Computed values

When monoclinic MnNiO2F2 (P2/c) is calculated with r2SCAN+U (remark: without scattering by spins), the r2SCAN+U phonon thermal conductivity in the a direction at 300 K from Boltzmann transport theory is 13.34 W/(m K), the b-axis lattice thermal conductivity κ_l at T = 300 K from Boltzmann transport theory at the r²SCAN+U level is 13.95 W/(m K), the phonon thermal conductivity in the c direction at 300 K from the BTE with r2SCAN+U force constants is 19.23 W/(m K), the largest eigenvalue of κ_lat (r2SCAN+U, phonon BTE, T = 300 K) is 19.25 W/(m K) and the orientation-averaged κ_ph at 300 K with all elements monoisotopic (Boltzmann transport, r2SCAN with a Hubbard U correction) is 15.71 W/(m K).
We ran Meep, on r2SCAN with the gap of HSE06 on half-Heusler SnPdHf and found that its wire-grid polarizer extinction ratio at 365 nm is 46.6 dB and its pass-axis transmittance of the wire grid at 365 nm is 60 %.
When trigonal In2Ca3O4 (P-3m1) is calculated with r2SCAN, the formation energy is -2.38 eV atom⁻¹.
When AgBi2I7 (P-1) is calculated with r2SCAN+rVV10, the rigidity modulus is 8.3 GPa and the Young modulus is 20.9 GPa.
We ran r2SCAN on ErCo2B2 (I4/mmm) and found that its density is 8.95 g/cm3, its energy above the convex hull of competing phases is -37 meV/atom and its DOS at E_F is 0.30 per eV per atom.
When hexagonal chromium arsenide (P6_3/mmc) is calculated with r2SCAN, the maximum magnetic moment on an individual atom is 2.84 μ_B, the magnetization is 0.00 T, the spin polarization ratio at the Fermi energy (absolute value) is 0.00 % and the magnetic energy difference ΔE = E_other − E_FM (lowest-energy other order) is -26.2 meV per magnetic atom. In the lab, CrAs (MnP type) shows an ordered moment of 1.7 μB (for Cr, double-helix order). In the lab, CrAs (zincblende, F-43m) shows a saturation magnetisation of 0.704 T.
When trigonal CuPb4Se4Cl (P3m1) is calculated with HSEsol, the calculated minimum vertical gap between the valence and conduction bands is 1.02 eV, the density is 7.71 g/cm3 and the energy above the convex hull of competing phases is 31 meV/atom.
When rhombohedral CuAcO2 (R-3m) is calculated with r2SCAN+U, the calculated minimum vertical gap between the valence and conduction bands is 3.13 eV.